First-principles data

1. AgSn (R-3m): PET-MAD-S 1.6 (machine-learned potential) formation energy 0.13 eV/atom
2. MoGaOF2 (P4/mmm): vdW-DF-cx (remark: doubtful) formation energy -1.61 eV/atom
3. Sc2Re2BC2 (P1): OFR2 (remark: doubtful: it includes the strain energy of another functional's geometry) formation energy -0.45 eV/atom
4. W2NiAl3 (R-3m): DFT (LDA) (remark: doubtful: it includes the strain energy of another functional's geometry) formation energy -0.28 eV/atom
5. Ba3Sr3Zn2CdGa3 (Imm2): DFT-r2SCAN formation energy -0.30 eV/atom
6. Zn4N (Pm-3m): RPA@r2SCAN (remark: doubtful: it includes the strain energy of another functional's geometry) formation energy 0.36 eV/atom
7. MnGeSe4 (C2/m), ferromagnetic configuration: rVV10 formation energy -0.28 eV/atom
8. LuHBrI (P-3m1), ordered, space group P-3m1, 15% unlike pairs: rev-vdW-DF2 formation energy -1.50 eV/atom
9. magnesium metatitanate (R-3c): DFT-r2SCAN formation energy -3.17 eV/atom [experiment: MgTiO3 (trigonal, R-3): formation enthalpy -1572.6 kJ/mol, or -3.2598 eV/atom (298 K)]
10. Ba4AsO6 (R-3c): DFT-HSE06 formation energy -2.18 eV/atom
11. Y2Re2CSi2 (C2/m): PET-OMat-S (machine-learned potential) formation energy -0.65 eV/atom
12. Ba2PdF6 (I4/mmm): DFT-r2SCAN (remark: doubtful: a missing or small moment may come from starting with too little spin, or none) formation energy -3.23 eV/atom
13. Mn6Ga2Al (C2/m): MACE-MPA-0 (machine-learned potential) formation energy -0.08 eV/atom
14. Al2B4SbPAs4 (Cm): DFT-PBEsol formation energy 0.03 eV/atom
15. Fe4As3PSe4 (P-1), ordered, space group P-1, 50% unlike pairs: MACE-MPA-0 (machine-learned potential) formation energy -0.33 eV/atom
16. Co7NiGe4 (C2/m): optPBE-vdW formation energy -0.09 eV/atom
17. La2NiS4 (Fmmm): DFT-PBEsol formation energy -1.68 eV/atom
18. SrLaPSe (R3m): DFT-r2SCAN formation energy -2.04 eV/atom
19. Ba3Ta2O3S4 (P63): DFT-r2SCAN formation energy -2.42 eV/atom
20. AgCuCdSiTe4 (I-4): r2SCAN+D3(BJ) (remark: doubtful: it includes the strain energy of another functional's geometry) formation energy -0.19 eV/atom
21. HfNi4Cd (F-43m): SevenNet-l3i5 (machine-learned potential) formation energy -0.39 eV/atom
22. HfV2N2 (Immm): DFT-r2SCAN formation energy -1.30 eV/atom
23. ordered Ta0.5Nb0.5Si (R-3m): DFT-PBEsol formation energy -0.17 eV/atom
24. copper germanium telluride (Imm2): GAM (remark: doubtful: it includes the strain energy of another functional's geometry) formation energy 0.02 eV/atom [experiment: Cu2GeTe3 (phase not stated): formation enthalpy -92 kJ/mol (298 K, EMF)]